Calculated properties

formula	symmetry	system	method	remark	result
AgF5Ti	Immm	-	r2SCAN meta-GGA	has imaginary modes	most imaginary phonon frequency -34 cm-1; highest phonon frequency 749 cm-1; highest longitudinal phonon frequency at gamma 749 cm-1
O7ReY3	C222_1	-	r2SCAN meta-GGA	-	highest phonon frequency 812 cm-1; highest longitudinal phonon frequency at gamma 812 cm-1; mean phonon frequency 337 cm-1; Debye temperature of the mean phonon frequency 647 K; widest phonon gap 33 cm-1; zero point energy 62.7 meV/atom
Mn3Sn2	Pnma	-	r2SCAN meta-GGA	-	rms displacement along one axis at 0 K (Mn) 0.045 Å; rms displacement along one axis at 0 K (Sn) 0.039 Å
AsBi3S6	P2_1/m	-	r2SCAN + SOC	The undoped crystal's own electrons and holes change the coefficient by 10 μV/K or more up to 10¹⁸ per cm³ at 600 K and up to 10²⁰ at 900 K, and the second set's often at heavier doping and lower temperature too. Those values, of which some even have their sign reversed, hang on the gap, and on giving electrons and holes the same relaxation time. r2SCAN usually makes a gap too narrow. HSE06 gives these bands a gap of 0.95 eV	undoped conductivity over relaxation time (best conducting, 600 K) 0.067 ×10¹⁸ per Ω m s; undoped conductivity over relaxation time (best conducting, 900 K) 0.75 ×10¹⁸ per Ω m s; undoped conductivity over relaxation time (second, 600 K) 0.010 ×10¹⁸ per Ω m s; undoped conductivity over relaxation time (second, 900 K) 0.097 ×10¹⁸ per Ω m s; undoped conductivity over relaxation time (third, 600 K) 0.0078 ×10¹⁸ per Ω m s; undoped conductivity over relaxation time (third, 900 K) 0.069 ×10¹⁸ per Ω m s
CoO6Sr3Zn	C2/c	-	r2SCAN+U	-	mean on site force constant (Sr) 135 N/m; mean on site force constant (Zn) 114 N/m; mean on site force constant (Co) 496 N/m; mean on site force constant (O) 158 N/m
Cd2SiO4	Fddd	-	r2SCAN meta-GGA	-	energy above hull 0.0 meV/atom; cohesive energy 4.67 eV/atom; density 6.01 g/cm³
zircon (O4SiZr)	-	p-type conduction	r2SCAN + SOC	-	highest power factor over relaxation time (300 K) 9.8 ×10¹⁰ W/(m K² s); highest power factor over relaxation time (600 K) 35 ×10¹⁰ W/(m K² s); highest power factor over relaxation time (900 K) 58 ×10¹⁰ W/(m K² s)
Al2SeSi	I-42d	p-type conduction	r2SCAN + SOC	-	Seebeck coefficient at 300 K (doping 1e+18 per cm³) 616 μV/K; Seebeck coefficient at 300 K (doping 1e+19 per cm³) 419 μV/K; Seebeck coefficient at 300 K (doping 1e+20 per cm³) 230 μV/K; Seebeck coefficient at 300 K (doping 1e+21 per cm³) 84 μV/K
B11 TiAu	P4/nmm	at 600 K	r2SCAN meta-GGA	metallic, and in good metals electrons carry most of the heat; by r2SCAN, their part is 46 W/(m K) at 300 K; the lattice part leaves out scattering by electrons, so may be too high	lattice thermal conductivity (a) 5.3 W/(m K); lattice thermal conductivity (b) 5.3 W/(m K); lattice thermal conductivity (c) 4.0 W/(m K)
ordered Ba0.5Sr0.5ZnOTe	P3m1	300 K	r2SCAN meta-GGA	-	cubic forces at classical thermal displacements percent of harmonic 23; four phonon percent of heat carrying phonons scattering 9; tunnelling percent of conductivity 2
AsO4P	Pnma	-	r2SCAN+rVV10	-	percent change of axes for 1 percent of volume (a) 0.47; percent change of axes for 1 percent of volume (b) -0.04; percent change of axes for 1 percent of volume (c) 0.56
Ag2HgO4Si	Fmm2	-	r2SCAN + SOC	The undoped crystal's own electrons and holes change the coefficient by 10 μV/K or more up to 10²⁰ per cm³ at 300 K, up to 10²¹ at 600 K and up to 10²¹ at 900 K, and the second set's often at heavier doping and lower temperature too. Those values, of which some even have their sign reversed, hang on the gap, and on giving electrons and holes the same relaxation time. r2SCAN usually makes a gap too narrow. HSE06 gives these bands a gap of 1.09 eV	undoped conductivity over relaxation time (a, 300 K) 0.67 ×10¹⁸ per Ω m s; undoped conductivity over relaxation time (a, 600 K) 2.7 ×10¹⁸ per Ω m s; undoped conductivity over relaxation time (a, 900 K) 5.5 ×10¹⁸ per Ω m s; undoped conductivity over relaxation time (b, 300 K) 1.3 ×10¹⁸ per Ω m s; undoped conductivity over relaxation time (b, 600 K) 5.2 ×10¹⁸ per Ω m s; undoped conductivity over relaxation time (b, 900 K) 11 ×10¹⁸ per Ω m s
NaMnO2	Pmmn	-	r2SCAN+U	-	highest phonon frequency 696 cm-1; highest longitudinal phonon frequency at gamma 696 cm-1; mean phonon frequency 337 cm-1; Debye temperature of the mean phonon frequency 647 K; widest phonon gap 0 cm-1; zero point energy 62.7 meV/atom
GeO6TeZn	P312	-	r2SCAN meta-GGA	-	static dielectric constant 13
Y3Co2Ge3	Cmcm	-	r2SCAN meta-GGA	-	mean phonon frequency (Y) 143 cm-1; mean phonon frequency (Co) 166 cm-1; mean phonon frequency (Ge) 168 cm-1
AlPS4	P-42c	-	r2SCAN+rVV10	-	rms displacement along one axis at 298 K (Al) 0.140 Å; rms displacement along one axis at 298 K (P) 0.123 Å; rms displacement along one axis at 298 K (S) 0.148 Å